First-principles data

According to DFT-PBE, Ni$_6$Mn$_3$SrP$_5$ [P6$_3$/mmc] has a heat of formation of -0.60 eV per atom.

According to DFT (LDA), GeSnO$_2$ [P4mm] has a heat of formation of -1.40 eV per atom.

According to DFT (LDA), Ga$_2$Al$_2$AsPSb$_2$ [Pm] (remark: doubtful: it includes the strain energy of another functional's geometry) has a heat of formation of -0.22 eV per atom.

At the PW91 level, In$_4$ISe$_2$S [Cm] (remark: doubtful: it includes the strain energy of another functional's geometry) shows a heat of formation of -0.35 eV per atom.

At the DFT-r2SCAN level, Sn$_3$SSe$_5$ [P3m1] (remark: doubtful: it includes the strain energy of another functional's geometry) shows a heat of formation of -0.42 eV per atom.

At the DFT (LDA) level, Pd$_3$PbS$_4$ [Pmmm] shows a heat of formation of -0.37 eV per atom.

According to DFT-PBEsol, BaAlGe [P-6m2] has a heat of formation of -0.51 eV per atom.

According to PET-OMat-S (machine-learned potential), PrNi2Si3 [P6/mmm] has a heat of formation of -0.58 eV per atom.